r2SCAN run on Ca-Ag-Al compound Ca2AgAl (P4/mmm, tetragonal) finished: L* = 73, CIE 1976 a* coordinate = 3, CIELAB b* = -5, CIELAB chroma C* = 6
r2SCAN run on ruthenium niobium oxide RuNbO4 (I41md, tetragonal) finished: L* = 62, CIE 1976 a* coordinate = 2, CIELAB b* = -1, CIELAB chroma C* = 2
r2SCAN run on Nb-Ga-Al compound Nb6GaAl (Pm-3, cubic) finished: L* = 81, CIE 1976 a* coordinate = 1, CIELAB b* = 4, CIELAB chroma C* = 4
r2SCAN run on La2MgAg3Zn4 (P-4m2) finished: L* = 83, CIE 1976 a* coordinate = -3, CIELAB b* = 9, CIELAB chroma C* = 10
r2SCAN run on Ca5In2Si2 (Cmce) finished: L* = 72, CIE 1976 a* coordinate = 4, CIELAB b* = -11, CIELAB chroma C* = 12
r2SCAN run on zirconium niobium germanide ZrNbGe (Pnma, orthorhombic) finished: L* = 76, CIE 1976 a* coordinate = 0.00, CIELAB b* = 4, CIELAB chroma C* = 4
r2SCAN run on ZnAlF6 (R-3) finished: L* = 32, CIE 1976 a* coordinate = 11, CIELAB b* = 39, CIELAB chroma C* = 41
r2SCAN+rVV10 run on palladium bismuth antimonide PdBiSb (P4/nmm, tetragonal) finished: L* = 86, CIE 1976 a* coordinate = -3, CIELAB b* = -1, CIELAB chroma C* = 4
r2SCAN run on Ca-La-Pd-Ga compound CaLaPd4Ga2 (P-6m2, hexagonal) finished: L* = 74, CIE 1976 a* coordinate = 9, CIELAB b* = 7, CIELAB chroma C* = 11
r2SCAN run on Sc-Ni-Au compound Sc2NiAu3 (P4mm, tetragonal) finished: L* = 74, CIE 1976 a* coordinate = -5, CIELAB b* = -2, CIELAB chroma C* = 5
r2SCAN run on calcium copper nitride Ca2CuN (Cmcm, orthorhombic) finished: L* = 70, CIE 1976 a* coordinate = 4, CIELAB b* = -1, CIELAB chroma C* = 4
r2SCAN run on Mg-Pd-Au compound MgPdAu4 (C2/m, monoclinic) finished: L* = 80, CIE 1976 a* coordinate = 4, CIELAB b* = 6, CIELAB chroma C* = 7